DFT results

When the reaction CH2NH* → CH2N* + H* on Al3Ti(110) is calculated with non-spin-polarized r2SCAN+rVV10//rev-vdW-DF2 in VASP (remark: the same calculation in rev-vdW-DF2 missed its lab check; these minima needn't be the lowest), the forward energy barrier measured from the nearest reactant-side minimum along the reaction path is 0.796 eV and the intrinsic reverse barrier from the local minimum adjoining the transition state on the product side is 0.679 eV.

We ran non-spin-polarized r2SCAN+rVV10//rev-vdW-DF2 in VASP on the reaction NHNH* → 2 NH* on Rh(211) (remark: the same calculation in rev-vdW-DF2 missed its lab check; these minima needn't be the lowest) and found that its forward energy barrier measured from the nearest reactant-side minimum along the reaction path is 0.479 eV and its intrinsic reverse barrier from the local minimum adjoining the transition state on the product side is 1.326 eV.

When the reaction Al(C2H5)2* + CuCl* → Al(C2H5)2Cl* + Cu* on θ-CuAl2(001) is calculated with non-spin-polarized r2SCAN+rVV10//rev-vdW-DF2 (remark: the same calculation in rev-vdW-DF2 missed its lab check; these minima needn't be the lowest), the forward energy barrier measured from the nearest reactant-side minimum along the reaction path is 0.655 eV and the intrinsic reverse barrier from the local minimum adjoining the transition state on the product side is 0.534 eV.

When the reaction C2H5* → C2H4* + H* on CoAl(110) is calculated with non-spin-polarized r2SCAN+rVV10//rev-vdW-DF2 in VASP (remark: the same calculation in rev-vdW-DF2 missed its lab check; these minima needn't be the lowest), the forward energy barrier measured from the nearest reactant-side minimum along the reaction path is 0.058 eV and the intrinsic reverse barrier from the local minimum adjoining the transition state on the product side is 0.665 eV.

When the surface reaction SiH3F(a) → SiH2F(a) + H(a) over NbSi2(10-12) is calculated with non-spin-polarized r2SCAN+rVV10//rev-vdW-DF2 (remark: the same calculation in rev-vdW-DF2 missed its lab check; these minima needn't be the lowest), the forward energy barrier measured from the nearest reactant-side minimum along the reaction path is 0.061 eV and the intrinsic reverse barrier from the local minimum adjoining the transition state on the product side is 0.312 eV.

When the reaction CH3CCH* → CH3CC* + H* on CoSi(100) is calculated with non-spin-polarized r2SCAN+rVV10//rev-vdW-DF2 in VASP (remark: the same calculation in rev-vdW-DF2 missed its lab check; these minima needn't be the lowest), the forward energy barrier measured from the nearest reactant-side minimum along the reaction path is 0.569 eV and the intrinsic reverse barrier from the local minimum adjoining the transition state on the product side is 0.112 eV.

We ran non-spin-polarized r2SCAN+rVV10//rev-vdW-DF2 on the reaction SiHI2* → SiI2* + H* on CsCl-type RuSi(110) (remark: the same calculation in rev-vdW-DF2 missed its lab check; these minima needn't be the lowest) and found that its forward energy barrier measured from the nearest reactant-side minimum along the reaction path is 0.522 eV and its intrinsic reverse barrier from the local minimum adjoining the transition state on the product side is 0.229 eV.

We ran non-spin-polarized r2SCAN+rVV10//rev-vdW-DF2 on the reaction cyclo[CH(SiCl2)CHCHCHCH]* → cyclo[CH(SiCl)CHCHCHCH]* + Cl* on CoSi2(111) (remark: the same calculation in rev-vdW-DF2 missed its lab check; these minima needn't be the lowest) and found that its forward energy barrier measured from the nearest reactant-side minimum along the reaction path is 0.279 eV and its intrinsic reverse barrier from the local minimum adjoining the transition state on the product side is 0.393 eV.

When the reaction Ir(MeCp)* → Ir(cyclo[C(CH2)CHCHCHCH])* + H* on Ir(111) is calculated with non-spin-polarized r2SCAN+rVV10//rev-vdW-DF2 (remark: the same calculation in rev-vdW-DF2 missed its lab check; these minima needn't be the lowest), the forward energy barrier measured from the nearest reactant-side minimum along the reaction path is 1.023 eV and the intrinsic reverse barrier from the local minimum adjoining the transition state on the product side is 0.066 eV.

We ran non-spin-polarized r2SCAN+rVV10//rev-vdW-DF2 in VASP on the decomposition of surface-bound CH3O to surface-bound HCHO and hydrogen adatom on Mo(111) (remark: the same calculation in rev-vdW-DF2 missed its lab check; these minima needn't be the lowest) and found that its forward energy barrier measured from the nearest reactant-side minimum along the reaction path is 0.670 eV and its intrinsic reverse barrier from the local minimum adjoining the transition state on the product side is 0.774 eV.

We ran non-spin-polarized r2SCAN+rVV10//rev-vdW-DF2 on the surface reaction PH2(a) → PH(a) + H(a) over RhAl(110) (remark: the same calculation in rev-vdW-DF2 missed its lab check; these minima needn't be the lowest) and found that its forward energy barrier measured from the nearest reactant-side minimum along the reaction path is 0.072 eV and its intrinsic reverse barrier from the local minimum adjoining the transition state on the product side is 0.322 eV.

We ran non-spin-polarized r2SCAN+rVV10//rev-vdW-DF2 in VASP on the surface reaction C2H5(a) → C2H4(a) + H(a) over Mo3Si(110) (remark: the same calculation in rev-vdW-DF2 missed its lab check; these minima needn't be the lowest) and found that its forward energy barrier measured from the nearest reactant-side minimum along the reaction path is 1.205 eV and its intrinsic reverse barrier from the local minimum adjoining the transition state on the product side is 0.072 eV.

When the reaction SiH(CH3)2* → SiHCH3* + CH3* on Ru(0001) is calculated with non-spin-polarized r2SCAN+rVV10//rev-vdW-DF2 in VASP (remark: the same calculation in rev-vdW-DF2 missed its lab check; these minima needn't be the lowest), the forward energy barrier measured from the nearest reactant-side minimum along the reaction path is 0.355 eV and the intrinsic reverse barrier from the local minimum adjoining the transition state on the product side is 0.447 eV.

When the reaction CH3NH2* → CH3NH* + H* on γ-TiAl(110) is calculated with non-spin-polarized r2SCAN+rVV10//rev-vdW-DF2 in VASP (remark: the same calculation in rev-vdW-DF2 missed its lab check; these minima needn't be the lowest), the forward energy barrier measured from the nearest reactant-side minimum along the reaction path is 1.052 eV and the intrinsic reverse barrier from the local minimum adjoining the transition state on the product side is 0.930 eV.

When the reaction cyclo[CCHCHCHCH]* → cyclo[CCCHCHCH]* + H* on Al3Sc(111) is calculated with non-spin-polarized r2SCAN+rVV10//rev-vdW-DF2 (remark: the same calculation in rev-vdW-DF2 missed its lab check; these minima needn't be the lowest), the forward energy barrier measured from the nearest reactant-side minimum along the reaction path is 1.317 eV and the intrinsic reverse barrier from the local minimum adjoining the transition state on the product side is 1.329 eV.

We ran non-spin-polarized r2SCAN+rVV10//rev-vdW-DF2 in VASP on the reaction cyclo[CH(SiCl2)CHCHCHCH]* → cyclo[CH(SiCl)CHCHCHCH]* + Cl* on NiSi2(111) (remark: the same calculation in rev-vdW-DF2 missed its lab check; these minima needn't be the lowest) and found that its forward energy barrier measured from the nearest reactant-side minimum along the reaction path is 0.986 eV and its intrinsic reverse barrier from the local minimum adjoining the transition state on the product side is 0.638 eV.

When the reaction Ni(tmeda)* → Ni(CH3N(CH2)CH2CH2N(CH3)CH3)* + H* on NiAl(110) (tmeda: tetramethylethylenediamine) is calculated with non-spin-polarized r2SCAN+rVV10//rev-vdW-DF2 (remark: the same calculation in rev-vdW-DF2 missed its lab check; these minima needn't be the lowest), the forward energy barrier measured from the nearest reactant-side minimum along the reaction path is 0.904 eV and the intrinsic reverse barrier from the local minimum adjoining the transition state on the product side is 0.186 eV.

We ran non-spin-polarized r2SCAN+rVV10//rev-vdW-DF2 in VASP on the surface reaction CH3I(a) → CH3(a) + I(a) over IrSi(011) (remark: the same calculation in rev-vdW-DF2 missed its lab check; these minima needn't be the lowest) and found that its forward energy barrier measured from the nearest reactant-side minimum along the reaction path is 0.512 eV and its intrinsic reverse barrier from the local minimum adjoining the transition state on the product side is 1.383 eV.

We ran non-spin-polarized r2SCAN+rVV10//rev-vdW-DF2 on the reaction CH2NH2* → CHNH2* + H* on MnP-type RhSi(011) (remark: the same calculation in rev-vdW-DF2 missed its lab check; these minima needn't be the lowest) and found that its forward energy barrier measured from the nearest reactant-side minimum along the reaction path is 0.879 eV and its intrinsic reverse barrier from the local minimum adjoining the transition state on the product side is 0.242 eV.

We ran non-spin-polarized r2SCAN+rVV10//rev-vdW-DF2 on the reaction SiFI* → SiF* + I* on tetragonal WSi2(112) (remark: the same calculation in rev-vdW-DF2 missed its lab check; these minima needn't be the lowest) and found that its forward energy barrier measured from the nearest reactant-side minimum along the reaction path is 0.035 eV and its intrinsic reverse barrier from the local minimum adjoining the transition state on the product side is 0.360 eV.

When the reaction Al(CH3)* → Al* + CH3* on IrAl(110) is calculated with non-spin-polarized r2SCAN+rVV10//rev-vdW-DF2 in VASP (remark: the same calculation in rev-vdW-DF2 missed its lab check; these minima needn't be the lowest), the forward energy barrier measured from the nearest reactant-side minimum along the reaction path is 1.884 eV and the intrinsic reverse barrier from the local minimum adjoining the transition state on the product side is -0.022 eV.

When the reaction Si2H6* → SiH3SiH2* + H* on δ-Ni2Si(100) is calculated with non-spin-polarized r2SCAN+rVV10//rev-vdW-DF2 in VASP (remark: the same calculation in rev-vdW-DF2 missed its lab check; these minima needn't be the lowest), the forward energy barrier measured from the nearest reactant-side minimum along the reaction path is 0.016 eV and the intrinsic reverse barrier from the local minimum adjoining the transition state on the product side is 0.014 eV.

When the reaction chd* → cyclo[CH2CHCHCHCHCH]* + H* on TiN(100) (chd: 1,3-cyclohexadiene) is calculated with non-spin-polarized r2SCAN+rVV10//rev-vdW-DF2 in VASP (remark: the same calculation in rev-vdW-DF2 missed its lab check; these minima needn't be the lowest), the forward energy barrier measured from the nearest reactant-side minimum along the reaction path is 1.036 eV and the intrinsic reverse barrier from the local minimum adjoining the transition state on the product side is 0.346 eV.

When the surface reaction CH3CHC(a) → CH2CHC(a) + H(a) over TiSi(210) is calculated with non-spin-polarized r2SCAN+rVV10//rev-vdW-DF2 in VASP (remark: the same calculation in rev-vdW-DF2 missed its lab check; these minima needn't be the lowest), the forward energy barrier measured from the nearest reactant-side minimum along the reaction path is 0.425 eV and the intrinsic reverse barrier from the local minimum adjoining the transition state on the product side is 0.020 eV.